[HSE06 + one-dimensional multiphonon theory] HfZrO4 (Pc), Rh on Hf's site, net spin 1 μB at charge 0 and 0 μB at charge -1 (remark: the host also self-traps holes; from an extrapolated curve; other routes probably dominate; depends on where the coupling is taken; such values missed their lab check badly, and real capture can be far faster): direct multiphonon capture cross-section at 300 K (hole capture at charge -1) = 1.4e-17 cm², direct multiphonon capture cross-section at 150 K (hole capture at charge -1) = 9.7e-18 cm², direct multiphonon capture cross-section at 450 K (hole capture at charge -1) = 2.8e-17 cm², direct multiphonon capture coefficient at 300 K (hole capture at charge -1) = 1e-10 cm³/s, activation energy of the capture cross-section near 300 K (hole capture at charge -1) = 0.04 eV
[r2SCAN + one-dimensional multiphonon theory with HSE06 coupling] wurtzite gallium nitride, In–H defect pair (In_Ga–H_i), spin magnetic moments of 1 and 0 μB in charge states 0 and -1, respectively, metastable in charge state 0 (remark: one charge is never the lowest (negative U); the pair isn't bound at some charges; from an extrapolated curve; other routes probably dominate; such values missed their lab check badly, and real capture can be far faster): direct multiphonon capture cross-section at 300 K (hole capture at charge -1) = 6.5e-17 cm²
[HISS + one-dimensional multiphonon theory with HSE06 coupling] α-quartz silica, C–Li defect pair (C_O–Li_i), spin magnetic moments of 2 and 1 μB in charge states +1 and 0, respectively, metastable in charge state +1 (remark: the pair isn't bound at some charges; depends on where the coupling is taken; such values missed their lab check badly, and real capture can be far faster): direct multiphonon capture cross-section at 300 K (hole capture at charge 0) = 3.2e-16 cm²
[r2SCAN + one-dimensional multiphonon theory with HSE06 coupling] wurtzite aluminum nitride, As dopant on an Al site (AsAl), total magnetization (μB): 0 for q = +2, 1 for q = +1 (remark: one charge is never the lowest (negative U); such values missed their lab check badly, and real capture can be far faster): direct multiphonon capture cross-section at 300 K (hole capture at charge +1) = 8e-24 cm²
[r2SCAN + one-dimensional multiphonon theory with HSE06 coupling] BN (F-43m), Fe on B's site, net spin 0 μB at charge +1 and 1 μB at charge 0, in a metastable form at charge 0 (remark: other routes probably dominate; such values missed their lab check badly, and real capture can be far faster): direct multiphonon capture cross-section at 300 K (hole capture at charge 0) = 1.5e-19 cm²
[HSE06 + one-dimensional multiphonon theory] diamond cubic Si (Fd-3m), Ga on Si's site next to Ga on Si's site, net spin 1 μB at charge -1 and 0 μB at charge -2 (remark: the pair isn't bound at some charges; other routes probably dominate; such values missed their lab check badly, and real capture can be far faster): direct multiphonon capture cross-section at 300 K (electron capture at charge -1) = 1.4e-19 cm², direct multiphonon capture cross-section at 150 K (electron capture at charge -1) = 7.1e-20 cm², direct multiphonon capture cross-section at 450 K (electron capture at charge -1) = 1.7e-19 cm², direct multiphonon capture coefficient at 300 K (electron capture at charge -1) = 2.9e-12 cm³/s, activation energy of the capture cross-section near 300 K (electron capture at charge -1) = 0.02 eV
[HISS + one-dimensional multiphonon theory with HSE06 coupling] monoclinic zirconia, Nb dopant on a Zr site (NbZr), total magnetization (μB): 1 for q = 0, 2 for q = -1 (remark: from an extrapolated curve; such values missed their lab check badly, and real capture can be far faster): direct multiphonon capture cross-section at 300 K (electron capture at charge 0) = 4.1e-15 cm²
[HISS + one-dimensional multiphonon theory with HSE06 coupling] α-Al2O3 (R-3c), Tc on Al's site, net spin 1 μB at charge +3 and 2 μB at charge +2 (remark: the repulsion is overstated; depends on where the coupling is taken; such values missed their lab check badly, and real capture can be far faster): direct multiphonon capture cross-section at 300 K (hole capture at charge +2) = 1.7e-23 cm²
[DD-r2SCAN + one-dimensional multiphonon theory with HSE06 coupling] magnesium oxide (Fm-3m), Pd dopant on a Mg site (PdMg), total magnetization (μB): 2 for q = 0, 1 for q = -1 (remark: from an extrapolated curve; depends on where the coupling is taken; such values missed their lab check badly, and real capture can be far faster): direct multiphonon capture cross-section at 300 K (electron capture at charge 0) = 4.2e-19 cm²
[DD-r2SCAN + one-dimensional multiphonon theory with HSE06 coupling] monoclinic HfO2 (P21/c), Ba on Hf's site next to a vacancy of O, on the O site with 3 Hf neighbours at a mean 2.08 Å, net spin 1 μB at charge -1 and 0 μB at charge -2 (remark: depends on where the coupling is taken; such values missed their lab check badly, and real capture can be far faster): direct multiphonon capture cross-section at 300 K (electron capture at charge -1) = 5.2e-19 cm²
[HISS + one-dimensional multiphonon theory with HSE06 coupling] β-gallium oxide (C2/m), C–H defect pair (C_O–H_i), at the O site with 3 Ga neighbors (average distance 1.91 Å), spin moment 1 μB in the 0 charge state and 0 μB in the -1 charge state (remark: one charge is never the lowest (negative U); the host also self-traps holes; from an extrapolated curve; other routes probably dominate; such values missed their lab check badly, and real capture can be far faster): direct multiphonon capture cross-section at 300 K (hole capture at charge -1) = 8.6e-22 cm²
[r2SCAN + one-dimensional multiphonon theory with HSE06 coupling] cubic cadmium telluride, Ge dopant on a Cd site (GeCd), total magnetization (μB): 0 for q = +2, 1 for q = +1 (remark: other routes probably dominate; depends on where the coupling is taken; such values missed their lab check badly, and real capture can be far faster): direct multiphonon capture cross-section at 300 K (hole capture at charge +1) = 9.8e-20 cm²